DFT results

1. Ir2Mo5Nb in P-4m2, neutral Va_Mo center (site 2 of 2), 32-atom cell, from the pure elements: r2SCAN+SOC (remark: doubtful: it includes the strain energy of another functional's geometry) formation energy 1.73 eV
2. Pt9TiSc2 in P4/mmm, neutral Va_Pt center (site 3 of 4), 24-atom cell, from the pure elements: BEEF-vdW (remark: doubtful: it includes the strain energy of another functional's geometry) formation energy 1.96 eV
3. Hg4SiSe6 in Cc, neutral Va_Se center (site 4 of 6), 44-atom cell, from the pure elements: vdW-DF-cx (remark: doubtful: it includes the strain energy of another functional's geometry) formation energy 1.97 eV
4. RuPdCaGe2 in I-4m2, neutral Va_Ca center, 25-atom cell, from the pure elements: DFT-r2SCAN formation energy 3.28 eV
5. Cu4Au5Mg in P4/mmm, neutral Cu_Mg center, 40-atom cell, from the pure elements: r2SCAN+SOC (remark: doubtful: it includes the strain energy of another functional's geometry) formation energy 1.19 eV
6. InZn3Cu4La2 in P-4m2, neutral Va_Cu center (site 3 of 3), 30-atom cell, from the pure elements: WC (remark: doubtful: it includes the strain energy of another functional's geometry) formation energy 0.45 eV
7. Al6Cu3Ru in P3m1, neutral Va_Al center (site 3 of 6), 30-atom cell, from the pure elements: MS-PBEl (remark: doubtful: it includes the strain energy of another functional's geometry) formation energy 2.95 eV
8. FeV11 in C2/m, neutral Va_V center (site 4 of 5), 24-atom cell, Fe-rich: DFT-PBEsol formation energy 3.09 eV